Calculated properties

Formula & Space group & System & Theory & Remark & Result \\
\hline
AgAu$_2$InBi$_2$ & P$\bar{4}$m2 & lattice fixed to that of AgAu$_2$InSb$_2$ & HSE06 & - & density of states within about 0.2 eV of the Fermi energy 0.259 states/eV per atom \\
HfNb$_3$Co$_8$Al$_4$ & Pm$\bar{3}$m & - & HSE06 & - & calculated E$_g$ 0.00 eV \\
CTi2 & P-3m1 & - & HSE06 & - & density of states within about 0.2 eV of the Fermi energy 0.429 states/eV per atom; mean magnitude of the group velocity on the Fermi surface 3.922 10⁵ m/s; G$_{VRH}$ 75.22 GPa; modulus of elasticity (Hill average) 194.1 GPa; elastic constant C$_{11}$ 391.8 GPa; elastic constant C$_{12}$ 72.58 GPa \\
Lu2Zn3Si & Fmmm & - & optB88-vdW & - & density of states within about 0.4 eV of the Fermi energy 0.491 states/eV per atom \\
C$_3$Se$_8$ & P$\bar{1}$ & pressurized to 1 GPa & HSE06+D3 & - & unit cell dimension a 4.490 Å; unit cell dimension b 9.521 Å; c lattice constant 12.31 Å; ρ 4.352 g/cc; mean NN distance 1.893 Å; mean radius of the first coordination shell around the selenium site 2.086 Å \\
Co$_3$Sn$_4$ & R$\bar{3}$m & - & SevenNet-l3i5 (machine-learned potential) & - & lowest Γ-point phonon frequency excluding acoustic modes (imaginary reported as negative) -34.61 1/cm \\
Ge4SeTe3 & Cm & - & PBEsol & - & v$_t$ (polycrystal) 2.313 km/s; elastic Debye temperature θ$_D$ 260.2 K \\
U3O8 & Cmmm & started as C222 & PBEsol & doubtful & density of states within about 0.4 eV of the Fermi energy 0.905 states/eV per atom; spin polarisation of the electronic states near the Fermi level 70.02 % \\